1. the reaction RuO(OH)* → RuO2* + H* on Ru(0001): rev-vdW-DF2 (remark: this method puts whole depositions too far uphill) reaction energy for separately adsorbed reactants and products -0.04 eV
2. amorphous HfO2 with 6.7 OH/nm², reaction O-[C4H12NSi]* + Hf(OtBu)4 → O-Hf(OtBu)3* + [C4H12NSi]OtBu (Hf(OtBu)4 = tetrakis(tert-butoxo)hafnium) at a full inhibitor layer of bis(dimethylamino)dimethylsilane (bound by SiMe2(NMe2)2 + H* → SiC4H12N* + C2H7N; 1.7 per nm²), less one molecule per cell,, 1.19 nm² supercell: r2SCAN+rVV10 (remark: not checked against measurements; one patch of a glass that a learned potential made) ΔE, separated reactants → adsorbed products -0.67 eV, ΔEr for non-interacting reactants going to non-interacting products -0.01 eV
3. W(110) with a terrace F coverage of 3.5 nm⁻², etch step *WF3 + *F → WF4(g) (the W is an adatom, and takes F from the terrace), 1.13 nm² surface cell: rev-vdW-DF2//r2SCAN+rVV10 (remark: not checked against measurements) reaction energy to the adsorbed products, before desorption 0.22 eV
4. reaction CH* → C* + H* on Al/Sc-terminated Al3Sc(111) precovered with 13.8 Al per nm², surface cell area 1.16 nm²: optB88-vdW//rev-vdW-DF2 (remark: not checked against measurements) reaction energy for separately adsorbed reactants and products 0.68 eV
5. reaction Ni(CH2CHCH2)(Cp)* → Ni(CH2CHCH2)* + (Cp)* on Si-terminated NiSi2(111): r2SCAN+rVV10//rev-vdW-DF2 (remark: this method puts whole depositions too far uphill) reaction energy for separately adsorbed reactants and products -1.28 eV
6. the reaction NH3* → NH2* + H* on Mo(110) precovered with 1.8 CH2CHCH2 per nm², 1.12 nm² cell: optB88-vdW//rev-vdW-DF2 (remark: not checked against measurements) reaction energy for separately adsorbed reactants and products -0.98 eV
7. reaction Mo(Cp)* + H* → Mo* + CpH* on Si-terminated hexagonal MoSi2(10-11): optB88-vdW//rev-vdW-DF2 (remark: this method puts whole depositions too far uphill) reaction energy for separately adsorbed reactants and products 1.81 eV
8. H-covered Si(110), reaction H* + H* → H2(g) (recombinative desorption) at two top atoms that surface each other across a trough (Si-H and Si-H), 1.25 nm² cell: r2SCAN+rVV10 (remark: not checked against measurements) reaction energy to the separated products 2.28 eV, reaction energy to the adsorbed products, before desorption 2.26 eV, ΔE_des of the gaseous product 0.02 eV
9. clean Cu(111) surface, reaction Ti(NMe2)4 → C8H23N4Ti* + H* (by C-H scission; Ti(NMe2)4 = tetrakis(dimethylamido)titanium), 0.88 nm² supercell: rev-vdW-DF2//r2SCAN+rVV10 (remark: not checked against measurements) ΔE, separated reactants → adsorbed products -0.38 eV
10. the reaction Al(Me-amd)(CH3)2* → Al(Me-amd)(CH3)* + CH3* on Al/Co-terminated CoAl(110), Me-amd: N,N'-dimethylacetamidinate: rev-vdW-DF2 (remark: this method puts whole depositions too far uphill; a bond is so stretched that an adsorbate may be little more than its pieces) reaction energy for separately adsorbed reactants and products -0.33 eV
11. reaction CO2* → CO* + O* on Si-terminated CoSi2(111) precovered with 3.6 CO per nm², surface cell area 1.12 nm²: rev-vdW-DF2 (remark: not checked against measurements) reaction energy for separately adsorbed reactants and products 0.58 eV
12. GaN(0001)-2x2 (N adatoms, otherwise H-covered), reaction SiH3* + H* → SiH4(g) (recombinative desorption) at an adatom and the nearest rest atom (N-SiH3 and Ga-H), 1.05 nm² surface cell: rev-vdW-DF2//r2SCAN+rVV10 (remark: not checked against measurements) reaction energy to the separated products 3.27 eV, reaction energy to the adsorbed products, before desorption 2.81 eV, ΔE_des of the gaseous product 0.46 eV
13. elementary step NH3(ads) + O(ads) → NH2(ads) + OH(ads) on the Al-terminated (110) surface of Al3Ti: optB88-vdW//rev-vdW-DF2 (remark: not checked against measurements) reaction energy for separately adsorbed reactants and products 0.38 eV
14. bare (0001) surface of β-Si3N4, etch step HF(g) → F (on 1 Si) + H (on 1 N) (HF splitting its H-F bond, starting over Si and N), 1.50 nm² surface cell: r2SCAN+rVV10 (remark: not checked against measurements; the surface is metastable, as it has a lower form) reaction energy relative to the separated reactants -3.80 eV, ΔE_rxn for the same dissociation from isolated reactants to the lowest-energy product located (not necessarily the bonding shown in the equation) -4.25 eV
15. the reaction Mo(NH3)I* → Mo(NH2)(HI)* on Mo/N-terminated β-Mo2N(001): RPBE//rev-vdW-DF2 (remark: this method puts whole depositions too far uphill) reaction energy for separately adsorbed reactants and products 1.43 eV
16. bare TiN(100), reaction SiMe2(tBu)(NMe2) → C8H20NSi* + H* (by C-H scission, with the H going to the surface's N; SiMe2(tBu)(NMe2) = (tert-butyl)(dimethylamino)dimethylsilane), 1.16 nm² cell: RPBE//r2SCAN+rVV10 (remark: not checked against measurements) ΔE, separated reactants → adsorbed products 1.93 eV
17. the reaction Ir(EtCp)(cod)* → Ir(cyclo[C(CHCH3)CHCHCHCH])(cod)* + H* on Ir(211), cod: 1,5-cyclooctadiene: optB88-vdW//rev-vdW-DF2 (remark: this method puts whole depositions too far uphill) reaction energy for separately adsorbed reactants and products -0.95 eV
18. amorphous Ta2O5 with 4.7 OH/nm², reaction HfCp2Cl2 → HfC10H10Cl* + Cl* (HfCp2Cl2 = dichlorobis(cyclopentadienyl)hafnium), 1.27 nm² supercell: optB88-vdW//r2SCAN+rVV10 (remark: not checked against measurements; one patch of a glass that a learned potential made; other bonds change too; the slab has a lower form) ΔE, separated reactants → adsorbed products -1.75 eV
19. the reaction NiCp2* → Ni(cyclo[CCHCHCHCH])(Cp)* + H* on Ni/Si-terminated NiSi(111): RPBE//rev-vdW-DF2 (remark: this method puts whole depositions too far uphill) reaction energy for separately adsorbed reactants and products -1.19 eV
20. AlN (amorphous), reaction Al-N + H2O → Al-OH + H-N of one molecule with one Al-N bond, one Al–N bond (2.04 Å, chosen for a low saddle-point energy), Al under attack 4-fold coordinated by N, leaving N 4-fold by Al at 87°, 114° and 116° to the bond: r2SCAN on r2SCAN+rVV10 geometries (remark: the same calculation in r2SCAN+rVV10 missed its lab check on reaction energies; a learned potential made the glass; other bonds change too; the search is unsure in glasses with a metal) ΔEr with respect to the isolated gas molecule and the empty glass host (exothermic if < 0) -0.90 eV
21. Si2N2O (amorphous), reaction Si-O + NH3 → Si-NH2 + H-O of one molecule with one Si-O bond, attack on Si bonded to 1 O and 3 N, cleaving one typical 1.61 Å bond to O that bridges 2 Si at 163°: r2SCAN on r2SCAN+rVV10 geometries (remark: the same calculation in r2SCAN+rVV10 missed its lab check on reaction energies; a learned potential made the glass; other bonds change too) ΔEr with respect to the isolated gas molecule and the empty glass host (exothermic if < 0) 1.35 eV
22. CH2NH2_ads → CH2NH_ads + H_ads on silicon-terminated tetragonal WSi2(112): optB88-vdW//rev-vdW-DF2 (remark: not checked against measurements) reaction energy for separately adsorbed reactants and products -0.36 eV
23. amorphous SiO2 with 4.1 OH/nm², reaction O-H* + HfCp2Cl2 → O-Hf(C5H5)2Cl* + HCl (HfCp2Cl2 = dichlorobis(cyclopentadienyl)hafnium) at a full inhibitor layer of bis(dimethylamino)dimethylsilane (bound by SiMe2(NMe2)2 + H* → SiC4H12N* + C2H7N; 2.1 per nm²), 1.45 nm² supercell: ωB97M-V//r2SCAN+rVV10 (remark: not checked against measurements; one patch of a glass that a learned potential made; the slab has a lower form) ΔE, separated reactants → adsorbed products 0.58 eV, ΔEr for non-interacting reactants going to non-interacting products 0.77 eV
24. the reaction SiH2CH3* → CH3* + SiH2* on Si-terminated IrSi(011) (axes b < a < c): rev-vdW-DF2 (remark: not checked against measurements) reaction energy for separately adsorbed reactants and products -0.25 eV
25. Ge(111):Cl with one Cl per top Ge, etch step Cl2(g) → Cl (near the surface, with no covalent bond to it) + Cl (on its neighbour Ge), with the surface's Ge-Ge parted (the first reaction of Cl2 near the Ge-Ge back bond of (*Ge)3GeCl), 1.25 nm² surface cell: r2SCAN+rVV10 (remark: not checked against measurements; its electronic state is in doubt) reaction energy relative to the separated reactants 1.22 eV
26. SiCl2I* → SiClI* + Cl* on the Si/Ti-terminated C54-TiSi2(131) surface (lattice parameters a < b < c): optB88-vdW//rev-vdW-DF2 (remark: not checked against measurements) reaction energy for separately adsorbed reactants and products -1.15 eV
27. the reaction CH2C* → CH2* + C* on N-terminated ε-TaN(10-11): r2SCAN+rVV10//rev-vdW-DF2 (remark: not checked against measurements) reaction energy for separately adsorbed reactants and products 0.33 eV
28. reaction Al(CH3CH(CH2)CH3)2(dmap)* → Al(CH3CH(CH2)CH3)(dmap)* + CH3CH(CH2)CH3* on Al-terminated θ-CuAl2(001), dmap: 1-dimethylamino-2-propoxide: RPBE//rev-vdW-DF2 (remark: this method puts whole depositions too far uphill) reaction energy for separately adsorbed reactants and products -0.73 eV
29. isomerization of cyclic CCHCHCHCH(ads) to CHCHCHCHC(ads) over Al/Ir-terminated IrAl (110): rev-vdW-DF2 (remark: not checked against measurements) reaction energy for separately adsorbed reactants and products 0.24 eV
30. elementary step RhCl(CO)2* + B* → Rh(CO)2* + BCl* on Rh(211): RPBE//rev-vdW-DF2 (remark: this method puts whole depositions too far uphill) reaction energy for separately adsorbed reactants and products -0.11 eV
31. reaction Ni(tmeda)* → Ni(CH3N(CH3)CH2CHN(CH3)CH3)* + H* on Al/Ni-terminated NiAl(110), tmeda: tetramethylethylenediamine: rev-vdW-DF2 (remark: this method puts whole depositions too far uphill) reaction energy for separately adsorbed reactants and products 0.34 eV
32. Si0.5Ge0.5(100)-(2×1) with one F per dimer atom, etch step (*Ge)(*Si)SiF2 + F2(g) → (*Si)SiF3 + *GeF (F2 breaking the Si-Ge back bond; once the site has reacted with 1 F2), site where one silicon atom initially binds F, F, Si and Ge at 1.59, 1.59, 2.34 and 2.38 Å respectively, in-plane cell area 1.22 nm²: ωB97M-V//r2SCAN+rVV10 (remark: not checked against measurements; one random arrangement of the alloy) reaction energy relative to the separated reactants -7.17 eV, best-site reaction energy, ΔEr, with the separated reactants as the zero of energy -7.27 eV